crystal & space group & functional & remark & net magnetization [μB/atom] \\
\hline
Y3NiAl3Ge2 & P-62m, no. 189 & DFT-r2SCAN & - & 0.0 \\
NiPt4 & I4/m, no. 87 & DFT-r2SCAN & - & 0.5 \\
Co3Ni4 & I4/mmm & DFT-r2SCAN & - & 1.2 \\
ZnHf(BO3)2 & R-3, no. 148 & r²SCAN+rVV10 & - & 0.0 \\
Y4ZrN5 & C2/m, no. 12 & DFT-r2SCAN & - & 0.0 \\
Cs2BaCl4 & I-42d, no. 122 & r²SCAN+rVV10 & - & 0.0 \\
NbMo2Si6 & I4/mmm, no. 139 & DFT-r2SCAN & - & 0.0 \\
VSe2 & P63/mmc, no. 194 & optB88-vdW & the magnetic order is undecided & 0.0 \\
NaUCl6 & R3 & r²SCAN+rVV10 & the magnetic order is undecided & 0.1 \\
Zr3GeO8 & I-42m & DFT-r2SCAN & - & 0.0 \\
Ag2CdGeS4 & Pmn21, no. 31 & DFT-r2SCAN & - & 0.0 \\
NbCuSi & Pnma, no. 62 & DFT-r2SCAN & - & 0.0 \\
Th2Cu2Sn & Cmmm, no. 65 & DFT-r2SCAN & - & 0.0 \\
Cs2MgBr4 & I4/mmm, no. 139 & r²SCAN+rVV10 & - & 0.0 \\
CuGeAsTe & R3m, no. 160 & DFT-r2SCAN & - & 0.0 \\
CaCu2O3 & Pmmn, no. 59 & r²SCAN+rVV10 & - & 0.0 \\
Na2AgF4 & P21/c, no. 14 & DFT-r2SCAN & - & 0.0 \\
VSbO4 & Pnna & DFT-r2SCAN & - & 0.0 \\
Pb27Ti2MoO33 & P1, no. 1 & r²SCAN+rVV10 & the magnetic order is undecided & 0.0 \\
Mg3WO6 & R-3, no. 148 & DFT-r2SCAN & - & 0.0 \\
Sb2SiO5 & Cmc21 & DFT-HSE06 & - & 0.0 \\
ZrS3 & P21/m, no. 11 & r²SCAN+D4 & - & 0.0 \\
CuNbN2 & R-3m & DFT-r2SCAN & - & 0.0 \\
Ba(SCN)2 & C2/c, no. 15 & r²SCAN+rVV10 & - & 0.0 \\